Simulation summary

ScBaTe₃ in C2/m was studied in WC (remark: doubtful: it includes the strain energy of another functional's geometry), where its formation energy equals -1.30 eV per atom.

A film with its surfaces parallel to the (110) planes of FeSrN₂ (about 9 Å thick (on the ordered crystal's own axes), with P for the outermost N) was studied in r²SCAN, where its work function equals 3.14 eV.